Relaxed structures from a DFT study of W(NtBu)2(NMe2)2 adsorbed on bare Ti(0001)

They can include metastable forms and reference structures, such as a clean host or a free molecule. Learned potentials proposed many of the starting structures, and made any amorphous part.

A slab (C12H30N4Ti84W, net moment 7.1 μB), relaxed in r2SCAN+rVV10 with the first 42 atoms held:
131
Lattice="13.4159 0 0 -6.7079 11.6185 0 0 0 31" pbc="T T F"
Ti 4.472 0 5
Ti 7.347 0.553 5
Ti 10.222 1.107 5
Ti -0.319 1.66 5
Ti 2.555 2.213 5
Ti 5.43 2.766 5
Ti 8.305 3.32 5
Ti -2.236 3.873 5
Ti 0.639 4.426 5
Ti 3.514 4.979 5
Ti 6.388 5.533 5
Ti 9.263 6.086 5
Ti -1.278 6.639 5
Ti 1.597 7.192 5
Ti 4.472 7.746 5
Ti 7.347 8.299 5
Ti -3.194 8.852 5
Ti -0.319 9.405 5
Ti 2.555 9.959 5
Ti 5.43 10.512 5
Ti -5.111 11.065 5
Ti 8.944 0 7.313
Ti 11.819 0.553 7.313
Ti 1.278 1.107 7.313
Ti 4.152 1.66 7.313
Ti 7.027 2.213 7.313
Ti 9.902 2.766 7.313
Ti -0.639 3.32 7.313
Ti 2.236 3.873 7.313
Ti 5.111 4.426 7.313
Ti 7.986 4.979 7.313
Ti -2.555 5.533 7.313
Ti 0.319 6.086 7.313
Ti 3.194 6.639 7.313
Ti 6.069 7.192 7.313
Ti -4.472 7.746 7.313
Ti -1.597 8.299 7.313
Ti 1.278 8.852 7.313
Ti 4.152 9.405 7.313
Ti 7.027 9.959 7.313
Ti -3.514 10.512 7.313
Ti -0.639 11.065 7.313
Ti 2.438 10.025 9.62
Ti -0.306 1.736 9.744
Ti 2.586 2.178 9.742
Ti 8.286 3.36 9.727
Ti 11.18 3.825 9.713
Ti 9.266 6.094 9.712
Ti 4.484 7.598 9.663
Ti -3.163 8.83 9.737
Ti -0.354 9.357 9.722
Ti 5.554 10.613 9.666
Ti 4.477 0.007 9.772
Ti 7.432 0.545 9.783
Ti 10.19 1.015 9.794
Ti 5.434 2.75 9.764
Ti 0.584 4.505 9.766
Ti 3.526 4.996 9.786
Ti 6.402 5.592 9.816
Ti -1.179 6.681 9.838
Ti 1.712 7.189 9.752
Ti 7.206 8.325 9.817
Ti -5.13 10.983 9.778
Ti 4.149 9.391 11.578
Ti 2.204 3.857 11.85
Ti 11.854 0.578 11.915
Ti 1.271 1.089 11.905
Ti 7.095 2.184 11.912
Ti 9.859 2.76 11.877
Ti -0.66 3.407 11.944
Ti 8.009 5.031 11.928
Ti -2.55 5.511 11.859
Ti 8.901 7.763 11.869
Ti 1.328 8.862 11.911
Ti -3.529 10.505 11.938
Ti -0.562 11.045 11.889
Ti 4.177 1.657 11.976
Ti 5.147 4.362 11.986
Ti -1.628 8.382 12.027
Ti 0.515 6.249 12.095
Ti 6.964 9.989 12.131
Ti 3.215 6.648 12.217
Ti 5.883 7.278 12.232
Ti 2.401 11.406 12.327
H 10.186 0.954 13.509
N 1.748 7.684 13.545
H -1.015 6.898 13.67
N 4.68 7.002 13.837
W 3.633 8.791 13.891
H 5.99 4.465 14.042
H 0.643 5.091 14.017
H 6.505 10.871 14.017
H 6.916 9.077 14.066
H 4.197 4.411 14.317
H -0.727 8.567 14.345
N 2.536 10.765 14.354
C 10.087 0.301 14.509
H 7.274 6.548 14.462
C -0.56 7.494 14.514
H 11.124 0.068 14.74
C 5.163 4.733 14.735
C 0.934 7.19 14.724
C 6.439 9.921 14.651
H 0.571 10.192 14.827
C 1.067 5.665 14.871
H 7.57 0.299 14.983
H 2.108 5.358 14.953
C 5.18 6.231 15.029
N 5.116 9.613 15.044
C 1.308 10.928 15.142
H 9.689 1.051 15.197
C 6.628 6.63 15.35
H -1.153 7.185 15.38
H 7.123 10.107 15.49
H 5.35 4.136 15.631
H 0.513 5.312 15.746
H 6.677 7.653 15.72
H 7.042 5.967 16.115
C 1.324 7.842 16.067
H 2.367 8.162 16.059
H 3.349 6.09 16.212
H 1.502 10.81 16.218
C 4.368 6.457 16.305
H 0.709 8.711 16.28
C 4.859 9.95 16.435
H 4.339 7.512 16.569
H 3.804 9.796 16.675
H 5.095 10.999 16.661
H 1.2 7.135 16.89
H 4.839 5.921 17.133
H 5.453 9.332 17.125

A slab (C12H30N4Ti84W, net moment 7.7 μB), relaxed in r2SCAN+rVV10 with the first 42 atoms held:
131
Lattice="13.4159 0 0 -6.7079 11.6185 0 0 0 31" pbc="T T F"
Ti 4.472 0 5
Ti 7.347 0.553 5
Ti 10.222 1.107 5
Ti -0.319 1.66 5
Ti 2.555 2.213 5
Ti 5.43 2.766 5
Ti 8.305 3.32 5
Ti -2.236 3.873 5
Ti 0.639 4.426 5
Ti 3.514 4.979 5
Ti 6.388 5.533 5
Ti 9.263 6.086 5
Ti -1.278 6.639 5
Ti 1.597 7.192 5
Ti 4.472 7.746 5
Ti 7.347 8.299 5
Ti -3.194 8.852 5
Ti -0.319 9.405 5
Ti 2.555 9.959 5
Ti 5.43 10.512 5
Ti -5.111 11.065 5
Ti 8.944 0 7.313
Ti 11.819 0.553 7.313
Ti 1.278 1.107 7.313
Ti 4.152 1.66 7.313
Ti 7.027 2.213 7.313
Ti 9.902 2.766 7.313
Ti -0.639 3.32 7.313
Ti 2.236 3.873 7.313
Ti 5.111 4.426 7.313
Ti 7.986 4.979 7.313
Ti -2.555 5.533 7.313
Ti 0.319 6.086 7.313
Ti 3.194 6.639 7.313
Ti 6.069 7.192 7.313
Ti -4.472 7.746 7.313
Ti -1.597 8.299 7.313
Ti 1.278 8.852 7.313
Ti 4.152 9.405 7.313
Ti 7.027 9.959 7.313
Ti -3.514 10.512 7.313
Ti -0.639 11.065 7.313
Ti 6.471 5.352 9.638
Ti 4.249 7.829 9.578
Ti 7.491 8.402 9.628
Ti -0.337 1.629 9.739
Ti 2.613 2.249 9.716
Ti -2.151 3.875 9.736
Ti -1.23 6.644 9.717
Ti -0.391 9.419 9.747
Ti -5.177 11.055 9.747
Ti -2.244 11.585 9.722
Ti 7.32 0.569 9.798
Ti 10.262 1.092 9.805
Ti 5.429 2.826 9.75
Ti 8.426 3.401 9.826
Ti 0.741 4.363 9.789
Ti 3.626 5.101 9.811
Ti 9.129 6.132 9.824
Ti 1.612 7.137 9.764
Ti -3.216 8.707 9.786
Ti 2.56 10.01 9.768
Ti 5.419 10.366 9.791
Ti 5.924 7.251 11.373
Ti -2.587 5.537 11.83
Ti 1.375 1.154 11.856
Ti 4.247 1.615 11.863
Ti 7.079 2.317 11.92
Ti 0.307 6.022 11.912
Ti -1.652 8.235 11.939
Ti 1.21 8.851 11.858
Ti -3.538 10.43 11.866
Ti 8.949 0.033 11.961
Ti 12.014 0.389 12.024
Ti 10.024 2.783 11.957
Ti -0.54 3.277 11.959
Ti 2.493 3.908 12.044
Ti -0.651 11.044 11.976
Ti 5.102 4.57 12.19
Ti 3.213 6.764 12.239
Ti 4.07 9.296 12.209
Ti 6.95 9.888 12.179
Ti 7.876 5.165 12.285
Ti 8.715 7.685 12.281
H 0.318 0.121 12.927
H 4.021 3.067 12.93
W 5.889 7.279 13.739
C 5.41 10.376 13.749
C 3.615 5.113 13.828
N 7.86 6.595 13.924
N 3.927 7.952 13.905
H 4.404 10.01 14.011
N 5.035 5.265 14.145
H 3.058 6.011 14.137
N 6.416 9.393 14.134
H 9.856 4.714 14.337
H -2.841 7.014 14.342
H 5.498 11.312 14.324
H 3.145 4.288 14.383
H 1.229 8.657 14.421
H 1.439 6.914 14.687
H 5.027 3.394 15.118
C 1.686 7.904 15.08
H -3.754 8.316 15.111
H 2.888 10.331 15.139
H 8.404 4.162 15.176
H 6.54 4.287 15.238
C 5.459 4.391 15.245
C 9.2 4.909 15.199
C 8.67 6.348 15.162
C -3.507 7.256 15.186
C 3.194 8.152 15.22
H -5.972 10.876 15.225
C 7.175 9.819 15.315
H -5.323 9.247 15.399
C 3.304 9.573 15.809
H 9.794 4.739 16.101
H 3.533 6.168 16.099
H -2.932 7.105 16.103
H 1.197 8.004 16.053
H 4.331 9.838 16.06
H 5.145 4.78 16.221
H 6.594 9.689 16.238
C 3.749 7.214 16.305
C 7.857 6.591 16.439
H 4.834 7.332 16.394
H 7.011 5.911 16.505
H 7.478 7.61 16.485
H 2.72 9.604 16.732
H 8.485 6.428 17.319
H 3.303 7.461 17.271

The free adsorbate (C12H30N4W), relaxed in r2SCAN+rVV10:
47
C12H30N4W
W 0.126 0.745 -0.036
C -2.706 -0.807 2.257
C -2.544 -0.77 0.732
C -3.826 -0.233 0.084
C -2.244 -2.177 0.206
N -1.466 0.12 0.408
H -3.528 -1.468 2.54
H -2.917 0.193 2.64
H -1.788 -1.168 2.724
H -4.04 0.773 0.447
H -3.71 -0.191 -1.001
H -4.676 -0.878 0.319
H -1.325 -2.557 0.656
H -2.112 -2.152 -0.877
H -3.061 -2.862 0.444
C 1.309 -2.529 -1.67
C 2.089 -1.66 -0.677
C 2.264 -2.408 0.649
C 3.463 -1.309 -1.263
N 1.372 -0.44 -0.438
H 0.334 -2.788 -1.257
H 1.154 -1.987 -2.604
H 1.855 -3.451 -1.886
H 2.803 -1.786 1.365
H 1.288 -2.652 1.074
H 2.824 -3.335 0.5
H 3.345 -0.771 -2.205
H 4.045 -2.214 -1.45
H 4.019 -0.675 -0.57
C 0.926 2.188 -2.56
N -0.132 1.886 -1.614
C -1.381 2.526 -1.981
H 0.641 1.877 -3.576
H 1.132 3.267 -2.591
H 1.844 1.671 -2.287
H -1.278 3.62 -1.984
H -2.169 2.255 -1.282
H -1.69 2.223 -2.991
C -0.066 2.436 2.461
N 0.793 1.759 1.508
C 2.196 1.932 1.835
H -1.114 2.266 2.22
H 0.119 3.519 2.461
H 0.12 2.07 3.48
H 2.822 1.385 1.133
H 2.406 1.565 2.85
H 2.482 2.992 1.804

A slab (C12H30N4Ti84W, net moment 10.9 μB), relaxed in rev-vdW-DF2 with the first 42 atoms held:
131
Lattice="13.3675 0 0 -6.6838 11.5766 0 0 0 30.8884" pbc="T T F"
Ti 4.456 0 4.982
Ti 7.321 0.551 4.982
Ti 10.185 1.103 4.982
Ti -0.318 1.654 4.982
Ti 2.546 2.205 4.982
Ti 5.41 2.756 4.982
Ti 8.275 3.308 4.982
Ti -2.228 3.859 4.982
Ti 0.637 4.41 4.982
Ti 3.501 4.961 4.982
Ti 6.365 5.513 4.982
Ti 9.23 6.064 4.982
Ti -1.273 6.615 4.982
Ti 1.591 7.166 4.982
Ti 4.456 7.718 4.982
Ti 7.321 8.269 4.982
Ti -3.183 8.82 4.982
Ti -0.318 9.371 4.982
Ti 2.546 9.923 4.982
Ti 5.411 10.474 4.982
Ti -5.093 11.025 4.982
Ti 8.912 0 7.287
Ti 11.777 0.551 7.287
Ti 1.273 1.103 7.287
Ti 4.137 1.654 7.287
Ti 7.002 2.205 7.287
Ti 9.866 2.756 7.287
Ti -0.637 3.308 7.287
Ti 2.228 3.859 7.287
Ti 5.093 4.41 7.287
Ti 7.957 4.961 7.287
Ti -2.546 5.513 7.287
Ti 0.318 6.064 7.287
Ti 3.183 6.615 7.287
Ti 6.047 7.166 7.287
Ti -4.456 7.718 7.287
Ti -1.591 8.269 7.287
Ti 1.273 8.82 7.287
Ti 4.137 9.371 7.287
Ti 7.002 9.923 7.287
Ti -3.501 10.474 7.287
Ti -0.637 11.025 7.287
Ti -0.3 1.721 9.629
Ti 2.534 2.152 9.621
Ti 8.322 3.324 9.61
Ti 11.134 3.79 9.647
Ti 9.187 6.121 9.633
Ti 4.459 7.561 9.569
Ti -3.178 8.817 9.629
Ti -0.375 9.332 9.647
Ti 2.432 9.953 9.569
Ti 5.563 10.571 9.633
Ti 4.56 0.066 9.697
Ti 7.42 0.512 9.717
Ti 10.164 0.987 9.722
Ti 5.375 2.898 9.739
Ti 0.608 4.502 9.745
Ti 3.531 4.956 9.675
Ti 6.332 5.546 9.725
Ti 1.641 7.166 9.67
Ti 7.191 8.297 9.704
Ti -5.058 10.979 9.679
Ti -1.228 6.623 9.757
Ti 4.159 9.314 11.525
Ti 7 2.222 11.725
Ti 11.824 0.609 11.832
Ti 1.24 1.102 11.809
Ti 4.128 1.745 11.833
Ti 9.78 2.685 11.819
Ti -0.695 3.325 11.818
Ti 2.327 3.833 11.759
Ti 7.896 4.936 11.762
Ti -2.652 5.425 11.754
Ti -4.482 7.779 11.779
Ti -3.427 10.502 11.815
Ti -0.518 11.008 11.842
Ti -1.657 8.33 11.875
Ti 1.28 8.832 11.856
Ti 0.434 6.252 12.053
Ti 3.136 6.57 12.069
Ti 5.931 7.308 12.057
Ti 7.123 9.993 12.059
Ti 5.041 4.606 12.207
Ti 2.441 11.261 12.318
N 1.709 7.5 13.442
H -1.119 6.852 13.531
H 10.188 0.822 13.567
N 4.72 6.597 13.551
H 0.449 4.937 13.773
W 3.611 8.595 13.778
H 6.195 4.131 13.894
H 6.984 8.928 13.858
H 6.466 10.731 13.888
H 4.371 3.96 14.184
H -0.753 8.484 14.285
N 2.57 10.535 14.323
H 7.323 6.334 14.379
C -0.621 7.394 14.404
C 10.087 0.123 14.533
C 6.464 9.738 14.492
C 5.328 4.408 14.573
C 0.859 6.997 14.609
C 0.894 5.456 14.671
H 1.915 5.069 14.764
C 5.215 5.913 14.817
H 0.627 9.87 14.81
H 4.448 11.467 14.767
N 5.167 9.351 14.903
H 7.538 0.041 14.998
C 1.342 10.635 15.133
C 6.61 6.422 15.22
H 9.668 0.836 15.261
H -1.236 7.057 15.255
H 7.163 9.931 15.328
H 5.558 3.849 15.491
H 0.279 5.089 15.51
H 6.568 7.47 15.535
H 3.305 5.647 15.841
H 2.23 8.12 15.904
C 4.283 6.106 16.015
C 1.292 7.552 15.994
H 7.005 5.825 16.059
H 4.139 7.17 16.235
H 1.557 10.501 16.212
C 4.945 9.587 16.33
H 0.533 8.225 16.414
H 3.881 9.454 16.582
H 5.226 10.615 16.632
H 1.461 6.742 16.717
H 4.725 5.634 16.908
H 5.529 8.891 16.964

A slab (C12H30N4Ti84W), relaxed in vdW-DF2 with the first 42 atoms held:
131
Lattice="13.6305 0 0 -6.8152 11.8044 0 0 0 31.496" pbc="T T F"
Ti 4.544 0 5.08
Ti 7.465 0.562 5.08
Ti 10.386 1.125 5.08
Ti -0.324 1.687 5.08
Ti 2.596 2.248 5.08
Ti 5.517 2.81 5.08
Ti 8.438 3.373 5.08
Ti -2.272 3.935 5.08
Ti 0.649 4.497 5.08
Ti 3.57 5.059 5.08
Ti 6.49 5.622 5.08
Ti 9.411 6.183 5.08
Ti -1.298 6.745 5.08
Ti 1.623 7.307 5.08
Ti 4.544 7.87 5.08
Ti 7.465 8.432 5.08
Ti -3.245 8.994 5.08
Ti -0.324 9.556 5.08
Ti 2.596 10.118 5.08
Ti 5.517 10.68 5.08
Ti -5.193 11.242 5.08
Ti 9.087 0 7.43
Ti 12.008 0.562 7.43
Ti 1.298 1.125 7.43
Ti 4.218 1.687 7.43
Ti 7.139 2.248 7.43
Ti 10.06 2.81 7.43
Ti -0.649 3.373 7.43
Ti 2.272 3.935 7.43
Ti 5.193 4.497 7.43
Ti 8.114 5.059 7.43
Ti -2.596 5.622 7.43
Ti 0.324 6.183 7.43
Ti 3.245 6.745 7.43
Ti 6.166 7.307 7.43
Ti -4.544 7.87 7.43
Ti -1.623 8.432 7.43
Ti 1.298 8.994 7.43
Ti 4.218 9.556 7.43
Ti 7.139 10.118 7.43
Ti -3.57 10.68 7.43
Ti -0.649 11.242 7.43
Ti -0.359 1.731 9.835
Ti 5.508 2.756 9.828
Ti 8.374 3.4 9.808
Ti -2.225 3.94 9.848
Ti 0.655 4.429 9.785
Ti 9.413 6.145 9.841
Ti 4.55 7.734 9.832
Ti -3.218 9.03 9.821
Ti 2.47 10.177 9.808
Ti 5.634 10.777 9.771
Ti 4.533 0.006 9.871
Ti 7.56 0.592 9.897
Ti 10.383 1.022 9.935
Ti 2.671 2.26 9.859
Ti 3.487 5.143 9.933
Ti 6.524 5.693 9.921
Ti -1.342 6.768 9.854
Ti 1.738 7.372 9.916
Ti 7.319 8.426 9.929
Ti -0.291 9.458 9.9
Ti -5.141 11.153 9.859
Ti 4.232 9.597 11.829
Ti 0.355 6.13 11.922
Ti 1.284 1.097 11.983
Ti 7.152 2.278 12.037
Ti 10.001 2.872 11.966
Ti 2.221 3.945 12.046
Ti 5.172 4.476 11.993
Ti 9.074 7.872 11.967
Ti -0.564 11.228 12.001
Ti 12.079 0.553 12.087
Ti 4.248 1.685 12.097
Ti -0.636 3.396 12.071
Ti 8.135 5.062 12.078
Ti -2.618 5.603 12.089
Ti -1.685 8.427 12.081
Ti 7.128 10.148 12.124
Ti -3.526 10.653 12.09
Ti 1.434 8.978 12.363
Ti 3.273 6.865 12.541
Ti 5.907 7.39 12.504
Ti 2.354 11.617 12.532
H 10.501 1.257 13.748
N 1.996 8.3 14.203
N 4.908 7.344 14.296
H -0.728 7.493 14.285
W 3.867 9.134 14.338
H 5.698 4.591 14.381
H 0.998 5.708 14.561
H 7.476 6.392 14.573
N 2.608 11.395 14.621
H 7.029 9.741 14.68
C 10.351 0.731 14.751
H -0.543 9.103 15.031
H 11.355 0.437 15.055
H 4.074 4.819 15.071
C 5.137 4.995 15.237
C -0.344 8.038 15.162
H 7.771 0.773 15.322
H 0.68 10.838 15.305
H 9.975 1.526 15.401
C 1.167 7.749 15.368
C 1.343 6.213 15.471
C 5.456 6.493 15.459
C 7.001 6.652 15.528
H 6.879 11.324 15.47
C 1.426 11.603 15.504
H 2.385 5.941 15.627
C 6.617 10.258 15.552
N 5.166 10.056 15.654
H 7.288 7.673 15.774
H -0.922 7.684 16.022
H 5.447 4.404 16.105
H 0.758 5.816 16.306
H 7.419 5.984 16.288
H 7.139 9.861 16.438
H 1.705 11.562 16.567
C 1.562 8.375 16.736
H 1.268 9.419 16.799
H 3.836 6.66 16.937
C 4.898 6.878 16.853
H 2.631 8.305 16.92
C 4.7 10.544 16.963
H 5.065 7.93 17.07
H 3.621 10.441 17.064
H 4.957 11.603 17.117
H 1.051 7.839 17.542
H 5.413 6.289 17.618
H 5.172 9.982 17.784

A slab (C12H30N4Ti84W, net moment 11.1 μB), relaxed in rev-vdW-DF2 with the first 42 atoms held:
131
Lattice="13.3675 0 0 -6.6838 11.5766 0 0 0 30.8884" pbc="T T F"
Ti 4.456 0 4.982
Ti 7.321 0.551 4.982
Ti 10.185 1.103 4.982
Ti -0.318 1.654 4.982
Ti 2.546 2.205 4.982
Ti 5.41 2.756 4.982
Ti 8.275 3.308 4.982
Ti -2.228 3.859 4.982
Ti 0.637 4.41 4.982
Ti 3.501 4.961 4.982
Ti 6.365 5.513 4.982
Ti 9.23 6.064 4.982
Ti -1.273 6.615 4.982
Ti 1.591 7.166 4.982
Ti 4.456 7.718 4.982
Ti 7.321 8.269 4.982
Ti -3.183 8.82 4.982
Ti -0.318 9.371 4.982
Ti 2.546 9.923 4.982
Ti 5.411 10.474 4.982
Ti -5.093 11.025 4.982
Ti 8.912 0 7.287
Ti 11.777 0.551 7.287
Ti 1.273 1.103 7.287
Ti 4.137 1.654 7.287
Ti 7.002 2.205 7.287
Ti 9.866 2.756 7.287
Ti -0.637 3.308 7.287
Ti 2.228 3.859 7.287
Ti 5.093 4.41 7.287
Ti 7.957 4.961 7.287
Ti -2.546 5.513 7.287
Ti 0.318 6.064 7.287
Ti 3.183 6.615 7.287
Ti 6.047 7.166 7.287
Ti -4.456 7.718 7.287
Ti -1.591 8.269 7.287
Ti 1.273 8.82 7.287
Ti 4.137 9.371 7.287
Ti 7.002 9.923 7.287
Ti -3.501 10.474 7.287
Ti -0.637 11.025 7.287
Ti 4.197 7.81 9.501
Ti 2.625 2.271 9.609
Ti 6.443 5.342 9.56
Ti -1.252 6.623 9.614
Ti 7.445 8.355 9.552
Ti -0.435 9.383 9.638
Ti -2.253 11.541 9.603
Ti 7.276 0.555 9.69
Ti 10.186 1.069 9.721
Ti -0.336 1.646 9.659
Ti 5.412 2.829 9.695
Ti -2.113 3.849 9.675
Ti 0.766 4.344 9.733
Ti 3.61 5.086 9.73
Ti 9.091 6.106 9.708
Ti -3.228 8.656 9.723
Ti 2.515 10.009 9.706
Ti 5.397 10.329 9.708
Ti -5.171 11.002 9.699
Ti 8.42 3.406 9.759
Ti 1.568 7.122 9.759
Ti 5.866 7.236 11.31
Ti 1.393 1.165 11.735
Ti 4.213 1.572 11.738
Ti -2.653 5.512 11.709
Ti 7.101 2.31 11.801
Ti 0.197 5.962 11.817
Ti -1.638 8.176 11.819
Ti 1.151 8.884 11.796
Ti -3.492 10.374 11.769
Ti -0.662 11.007 11.833
Ti 8.876 0.071 11.886
Ti 11.989 0.401 11.909
Ti 10.025 2.744 11.851
Ti -0.528 3.267 11.889
Ti 2.502 3.859 11.967
Ti 5.115 4.58 12.124
Ti 3.187 6.707 12.12
Ti 4.012 9.281 12.078
Ti 6.922 9.818 12.107
Ti 7.792 5.247 12.28
Ti 8.623 7.64 12.289
H 0.341 0.111 12.827
H 4.072 3.035 12.838
C 5.329 10.371 13.629
C 3.574 5.079 13.738
W 5.802 7.282 13.695
N 3.817 7.944 13.791
N 7.76 6.608 13.946
H 4.296 10.019 13.87
H 2.985 5.976 14.029
N 4.98 5.255 14.097
N 6.314 9.392 14.074
H 9.77 4.739 14.232
H -2.916 7.078 14.214
H 5.409 11.337 14.176
H 3.094 4.233 14.275
H 1.08 8.616 14.253
H 1.336 6.861 14.518
C 1.552 7.865 14.92
H 2.711 10.328 14.955
H 4.972 3.382 15.089
H 8.357 4.159 15.148
C 9.155 4.917 15.14
C -3.528 7.286 15.12
C 3.053 8.15 15.094
H -3.797 8.353 15.1
H 6.485 4.298 15.23
C 5.396 4.392 15.216
C 8.613 6.357 15.155
H -6.054 10.899 15.183
C 7.042 9.834 15.276
H 7.965 9.261 15.393
C 3.125 9.587 15.659
H 1.029 7.951 15.887
H 4.148 9.877 15.934
H 9.807 4.731 16.008
H 3.408 6.175 16.016
H -2.872 7.116 15.989
H 5.057 4.791 16.189
C 3.61 7.236 16.205
H 6.428 9.709 16.189
H 4.701 7.371 16.306
C 7.85 6.58 16.471
H 7.458 7.602 16.544
H 7.01 5.883 16.571
H 2.512 9.631 16.572
H 3.146 7.495 17.169
H 8.524 6.418 17.327

A slab (C12H30N4Ti84W), relaxed in vdW-DF2 with the first 42 atoms held:
131
Lattice="13.6305 0 0 -6.8152 11.8044 0 0 0 31.496" pbc="T T F"
Ti 4.544 0 5.08
Ti 7.465 0.562 5.08
Ti 10.386 1.125 5.08
Ti -0.324 1.687 5.08
Ti 2.596 2.248 5.08
Ti 5.517 2.81 5.08
Ti 8.438 3.373 5.08
Ti -2.272 3.935 5.08
Ti 0.649 4.497 5.08
Ti 3.57 5.059 5.08
Ti 6.49 5.622 5.08
Ti 9.411 6.183 5.08
Ti -1.298 6.745 5.08
Ti 1.623 7.307 5.08
Ti 4.544 7.87 5.08
Ti 7.465 8.432 5.08
Ti -3.245 8.994 5.08
Ti -0.324 9.556 5.08
Ti 2.596 10.118 5.08
Ti 5.517 10.68 5.08
Ti -5.193 11.242 5.08
Ti 9.087 0 7.43
Ti 12.008 0.562 7.43
Ti 1.298 1.125 7.43
Ti 4.218 1.687 7.43
Ti 7.139 2.248 7.43
Ti 10.06 2.81 7.43
Ti -0.649 3.373 7.43
Ti 2.272 3.935 7.43
Ti 5.193 4.497 7.43
Ti 8.114 5.059 7.43
Ti -2.596 5.622 7.43
Ti 0.324 6.183 7.43
Ti 3.245 6.745 7.43
Ti 6.166 7.307 7.43
Ti -4.544 7.87 7.43
Ti -1.623 8.432 7.43
Ti 1.298 8.994 7.43
Ti 4.218 9.556 7.43
Ti 7.139 10.118 7.43
Ti -3.57 10.68 7.43
Ti -0.649 11.242 7.43
Ti 4.28 7.968 9.71
Ti -0.344 1.668 9.843
Ti 2.681 2.325 9.793
Ti 6.569 5.455 9.763
Ti -1.27 6.752 9.802
Ti 7.588 8.51 9.754
Ti -0.441 9.57 9.824
Ti -2.299 11.761 9.787
Ti 7.414 0.561 9.876
Ti 10.403 1.1 9.902
Ti 5.526 2.883 9.883
Ti 8.575 3.462 9.936
Ti -2.168 3.926 9.855
Ti 0.778 4.426 9.914
Ti 3.681 5.189 9.938
Ti 9.279 6.217 9.898
Ti 1.613 7.244 9.943
Ti -3.287 8.827 9.902
Ti 2.591 10.21 9.892
Ti 5.507 10.533 9.916
Ti -5.259 11.207 9.886
Ti 5.973 7.376 11.58
Ti 1.415 1.19 11.946
Ti -2.687 5.626 11.942
Ti 4.284 1.595 11.96
Ti 7.242 2.357 12.028
Ti 0.214 6.084 12.043
Ti -1.674 8.339 12.048
Ti 1.192 9.057 11.985
Ti -3.556 10.564 11.999
Ti 9.054 0.082 12.096
Ti 12.205 0.413 12.148
Ti 10.21 2.798 12.077
Ti -0.55 3.336 12.098
Ti -0.682 11.228 12.063
Ti 2.528 3.937 12.201
Ti 5.199 4.667 12.389
Ti 3.233 6.859 12.414
Ti 4.067 9.459 12.364
Ti 7.057 10.019 12.366
Ti 7.948 5.343 12.515
Ti 8.796 7.779 12.527
H 0.348 0.14 13.037
H 4.13 3.076 13.045
W 5.921 7.418 14.019
C 5.451 10.589 13.956
C 3.638 5.147 14.077
N 7.937 6.734 14.243
N 3.916 8.077 14.155
H 4.445 10.238 14.211
N 5.078 5.308 14.4
H 3.066 6.017 14.405
N 6.469 9.598 14.371
H 5.557 11.541 14.495
H 3.191 4.284 14.587
H 1.144 8.632 14.623
H 9.963 4.831 14.67
H -2.965 7.208 14.68
H 1.444 6.929 15.009
C 1.63 7.955 15.335
H 2.761 10.467 15.303
H 5.074 3.435 15.416
H 8.501 4.276 15.491
C 5.501 4.436 15.535
C 9.301 5.017 15.524
C 8.764 6.476 15.504
C -3.62 7.406 15.537
C 3.14 8.291 15.484
H -3.888 8.463 15.514
H -6.155 11.092 15.51
H 6.581 4.34 15.55
C 7.205 10.035 15.593
H 8.119 9.462 15.707
C 3.182 9.756 16.019
H 1.121 8.087 16.295
H 4.193 10.069 16.284
H 9.886 4.837 16.432
H 3.584 6.345 16.439
H -3.031 7.227 16.442
H 5.165 4.839 16.498
H 6.59 9.907 16.493
C 3.73 7.407 16.622
H 4.801 7.595 16.746
C 7.945 6.71 16.803
H 7.098 6.031 16.872
H 7.57 7.73 16.865
H 2.573 9.812 16.925
H 3.237 7.649 17.569
H 8.581 6.536 17.677
